1. trigonal Al2WO6 in P321: r²SCAN+U volume 9.6 Å³ per atom
2. orthorhombic La3BiO4Se3 in Amm2: r2SCAN meta-GGA volume 20.8 Å³ per atom
3. triclinic Cs3VMo2(SO4)6 in P-1: r²SCAN+U volume 15.6 Å³ per atom
4. rhombohedral GeSb2Te in R3m: r²SCAN+rVV10 volume 29.8 Å³ per atom
5. orthorhombic YZr5N8 in Pmn21: r2SCAN meta-GGA volume 12.9 Å³ per atom
6. orthorhombic GdTiTaO6 in P212121: r2SCAN meta-GGA volume 11.9 Å³ per atom
7. triclinic PbBi30TcSe40S8 in P1: r²SCAN+rVV10 volume 29.4 Å³ per atom
8. cubic Sc3Co2Al in Fd-3m: r2SCAN meta-GGA volume 16.9 Å³ per atom